Simulation summary

CsCo3Ge4 [R-3m] by r2SCAN+rVV10 => volume 23.1 Å³ per atom
Th3Os4Si4 [I-43m, cubic] by DFT (r2SCAN) => mean energy of a set of vacancies 2.03 eV